First-principles data

MgSiO₃ in C2/m, monoclinic, +2% biaxial strain in the (001) plane by LDA (remark: doubtful) → hole mass (harmonic mean over directions) 5.931 m_e
Mo₂SSe₃ in P3m1, trigonal by r2SCAN → hole mass (harmonic mean over directions) 1.061 m_e